DFT results

1. ErCuAs$_2$ [#129]: DFT (r2SCAN) calculated density 8.67 g/cm³, E$_{compound}$ − E$_{competing}$ phases -19 meV atom⁻¹, total DOS at the Fermi energy 0.19 per eV per atom
2. InP subjected to +0.5% strain with Cd impurities at a density of 1×10¹³ cm⁻³: effective-mass theory with HSE06 parameters and dopant level (remark: the next with an even envelope) level spacing ΔE (ground to next level) 24.3 meV
3. Ge: germanium with 2 C and 1 P added, and 4 Ge removed, in charge state +1, structure 8211f6: PBEsol E − E$_{initial}$ 0.53 eV
4. Ho$_2$NiBi$_2$ [#115]: DFT (r2SCAN) atomic volume 25.8 Å^3/atom
5. Zn knock-out event in GaN at +0.8% lattice strain: PBEsol Born-Oppenheimer dynamics with relativistic knock-on kinematics e-beam energy at the onset of atomic displacement 298 keV
6. CsLa3SbTe [Immm], no spin: DFT (PBE) atomic volume 42.4 Å^3/atom
7. PtTe$_4$ [#12]: r²SCAN+D4 net magnetic moment μ 0.00 Bohr magnetons per atom
8. KInCl$_2$ [#63]: r²SCAN+rVV10 net magnetic moment μ 0.00 Bohr magnetons per atom
9. NaHf$_4$SiSb$_2$ [#140]: DFT (r2SCAN) calculated density 10.27 g/cm³, E$_{compound}$ − E$_{competing}$ phases 92 meV atom⁻¹, cohesion energy 5.11 eV per atom, total DOS at the Fermi energy 0.60 per eV per atom
10. polycrystalline Cu containing 0.072% Mg (grain size 200 nm, Σ5(310) boundaries): PBE activation and segregation energies in a Korhonen-type stress, solute and void model log₁₀ of the time to failure in hours 5.82
11. (10$\bar{1}$3)-oriented CsBa$_2$Sn$_6$ surface [#164]: DFT (PBE) electron work function 3.19 eV
12. Al$_2$CO [#33]: DFT (r2SCAN) calculated density 3.06 g/cm³, E$_{compound}$ − E$_{competing}$ phases 81 meV atom⁻¹, cohesion energy 5.84 eV per atom; vs measured: Al2CO (wurtzite, P63mc): density = 3.09 g/cm³ (X-ray density)